Simulation summary

Bi$_4$YO$_4$Cl$_7$ (space group P$\bar{1}$, No. 2), (001) surface by HSE06, with the vacuum from r²SCAN+rVV10 → ionisation potential at the HSE06 level 8.23 eV, HSE06 electron affinity of the most stable surface 4.23 eV